DFT results

We ran DFT-r2SCAN on gamma-P$_3$N$_5$ (space group Imm2, no. 44) and found that its calculated density is 3.48 g/cm³, its ΔE vs. competing phases is 238 meV atom⁻¹ and its cohesive energy is 4.45 eV atom⁻¹. In experiments on it, the density is 3.65 g/cm³ (γ).